Calculated properties

r2SCAN predicts that AgPdO3 (Cmmm) has an enthalpy of formation of -0.36 eV/atom.

r2SCAN+rVV10 predicts that CaCu2F12 (P-4m2) has an enthalpy of formation of -1.64 eV/atom.